Calculated properties

compound, case, method, remark, (+1/0) charge transition level above the VBM of monolayer WSe2 [eV]
O vacancy near the interface of an amorphous Al2O3 layer on a WSe2 monolayer, "distance to interface 2 = 4.9 Å, in a-Al2O3, Al coordination number 3", r²SCAN+rVV10, one site in one model; a metastable level in HSE06; the same calculation in HSE06 missed its lab check, 0.51
an O vacancy near the interface of amorphous HfO2 on monolayer WSe2, "2.0 Å into the amorphous HfO2 from interface 1, at a site bonded to 3 Hf", r²SCAN+rVV10, one site in one model; a metastable level in HSE06; the same calculation in HSE06 missed its lab check, 1.39